Calculated properties

| formula | space group | system | functional | remark | result |
|---|---|---|---|---|---|
| rhombohedral SnGeSeTe | R3m | +3% uniaxial strain along [0001] | rSCAN | - | calculated smallest direct gap 0.501 eV |
| tetragonal LuScCu2O2Se2 | P4mm | - | LDA+U | doubtful | hole mass (harmonic mean over directions) 0.452 m_e |
| tetragonal Ag8Si | I4/mmm | - | MS-B86bl | - | calculated band gap 0.0 eV |
| Si3CO8 | C2 | - | PBEsol | - | volume 14 Å³/atom |
| monoclinic C2H5O3Re | P21/c | at 1.5 GPa | rVV10 | doubtful | hole mass (harmonic mean over directions) 5.798 m_e |
| trigonal Ga6NP4As | P3m1 | at 7.5 GPa | r²SCAN | - | volume 18 Å³/atom |
| tetragonal Hf4Fe3Rh | P4/mmm | - | PBEsol+SOC | - | magnetic moment 0.1 μB/atom |
| tetragonal Sc2Ti2CrAl3 | I-4m2 | - | PET-OMat-S (machine-learned potential) | without LO-TO splitting | highest zone-center phonon 356 cm-1 |